{"formula": "AgRbSiF6", "sg": "P312", "case": "neutral O interstitial, pure-element reservoirs, 27-atom supercell", "xc": "SevenNet-0 (machine-learned potential)", "energy of formation [eV]": 1.37}